Calculated properties

When BaCaAg2AsP in C2/m, no. 12 is calculated with optB86b-vdW (remark: doubtful: it includes the strain energy of another functional's geometry), the E_form is -0.80 eV atom⁻¹.
We ran r²SCAN+D3(BJ) on Ti3Se2Te4 in P-3m1, no. 164 and found that its E_form is -0.97 eV atom⁻¹.